Computed values

Within r2SCAN, BeCN2 [Pnma, #62] is found to have a magnetic moment per atom of 0.00 μB per atom.
Cs2TiTe3 [Cmcm] was studied in r2SCAN+rVV10, where its magnetic moment per atom equals 0.00 μB per atom.